Calculated properties

Compound  Functional  Theoretical energy band gap [eV]
cubic perovskite calcium zirconium oxide  GW (G0W0@LDA)  5.19